First-principles data

Pb3ZnTaNbO9 in P3m1 by LDA (remark: doubtful: it includes the strain energy of another functional's geometry) -> ΔEf -2.2 eV/atom
ordered Sc0.25Ga0.5In0.25N in Pmm2 by PBEsol -> 50th-percentile optical transition energy 5.689 eV
Pb2SnTiO6 in P4/mmm by PBEsol -> volume per atom 13 Å³/atom
UCo2Ni2In in P-4m2 by r2SCAN -> D_calc 11.82 g cm⁻³, mean NN distance 2.561 Å, a 4.889 Å, lattice constant c 6.912 Å
Mo3B4 in Immm by PBEsol (remark: without LO-TO splitting) -> top zone-centre optical mode 784 cm-1
BaSrScBiO6 in R3 by r2SCAN -> effective mass of electrons 0.59 m_0
Bi2Sb4SeTe8 in Cm, +3.6% biaxial strain in the (001) plane by TPSSh -> calculated band gap 0.4 eV
B3Al3As2Sb4 in P3m1 by PET-OMAD-S (machine-learned potential) -> compression modulus 67 GPa